Calculated properties

crystal	symmetry	functional	result
tetragonal barium ruthenium rhodium boride (BaRuRhB2)	I-4m2	r2SCAN	ρ 6.76 g/cm³; energy above the convex hull of competing phases -8 meV per atom; cohesive energy 5.71 eV atom⁻¹; D(E_F) 0.57 per eV per atom
monoclinic cadmium tin fluoride (CdSnF4)	Pc	r²SCAN+rVV10	ρ 5.94 g/cm³; energy above the convex hull of competing phases 3 meV per atom; cohesive energy 3.88 eV atom⁻¹
rhombohedral Th2SbTe	R-3m	PBEsol	ρ 9.62 g/cm³; D(E_F) 0.80 per eV per atom
trigonal KP2N3F2	P-31m	r2SCAN	ρ 2.59 g/cm³; cohesive energy 4.46 eV atom⁻¹
rhombohedral thallium calcium sulfide (Tl2CaS2)	R-3m	r²SCAN+rVV10	ρ 6.22 g/cm³; cohesive energy 3.85 eV atom⁻¹
tetragonal palladium aluminum selenide (Pd6AlSe2)	I4mm	r2SCAN	ρ 8.96 g/cm³; energy above the convex hull of competing phases 29 meV per atom; cohesive energy 4.14 eV atom⁻¹; D(E_F) 0.45 per eV per atom
hexagonal Sc2NSe	P6_3/mmc	r2SCAN	ρ 4.94 g/cm³; energy above the convex hull of competing phases 82 meV per atom; cohesive energy 5.77 eV atom⁻¹; D(E_F) 0.47 per eV per atom
rhombohedral RbGeI3 (rubidium germanium iodide)	R3c	r²SCAN+rVV10	ρ 4.38 g/cm³; energy above the convex hull of competing phases 27 meV per atom; cohesive energy 2.71 eV atom⁻¹